DFT results

Formula & Symmetry & Case & Theory & Average distance d$_{avg}$ from Pd to the 6 nearest atoms [angstrom] & Average distance d$_{avg}$ from Au to the 6 nearest atoms [angstrom] \\
\hline
Ba$_{3}$PtPd$_{4}$Au$_{4}$ intermetallic & P2, no. 3 & superlattice, 2/2 stacking & r2SCAN & 2.804 & 2.843 \\